Calculated properties

Within DFT (r2SCAN), the (10-10) facet of La-Pd compound LaPd5 (P6/mmm) is found to have a surface energy σ of 1.46 J/m². Within r²SCAN+rVV10, the (100) facet of strontium aluminum nitride (Sr3Al2N4) (Pnna) is found to have a surface energy σ of 1.36 J/m². The (112) facet of monticellite (CaMgO4Si) (Pnma) was studied in DFT (r2SCAN), where its surface energy σ equals 1.37 J/m². The (10-17) facet of Zr-Ni-Al compound Zr3Ni6Al2 (R-3m) (NM calculation) was studied in DFT (r2SCAN), where its surface energy σ equals 2.02 J/m². The (001) surface of AgZn7Ta16O48 (C2/m) was studied in DFT (r2SCAN), where its surface energy σ equals 1.19 J/m². Within r²SCAN+D4, the (0001) facet of BC7 (P63/mmc) is found to have a surface energy σ of 0.21 J/m². Within r²SCAN+rVV10, the (001) facet of Be2GeP4Si (I-42m) (remark: may be polar) is found to have a surface energy σ of 1.75 J/m². Within DFT (r2SCAN), the (105) surface of Sc3GeS2 (Immm) is found to have a surface energy σ of 0.85 J/m².